DFT results

rev-vdW-DF2//r2SCAN+rVV10 run on hexafluorobutadiene adsorbed on bare hexagonal La2O3(0001), molecular adsorption, coverage 0.83 nm⁻² (remark: not checked against measurements; at best metastable, as a reacted form is lower in r2SCAN+rVV10) finished: adsorption energy (negative if bound) = -1.54 eV
RPBE//rev-vdW-DF2 run on 1,3-cyclohexadiene on CO-precovered Ru(0001), 7.9 CO per nm², 1.02 nm² cell, chd: 1,3-cyclohexadiene (remark: the same calculation in rev-vdW-DF2 missed its lab check on clean surfaces) finished: adsorption energy (negative if bound) = 1.46 eV, change in adsorption energy from the clean surface (positive if weaker) = 2.18 eV